Within PBE0, rock-salt thulium(II) telluride (No. 225) (4f states included as valence states) is found to have an energy of formation of -1.82 eV/atom.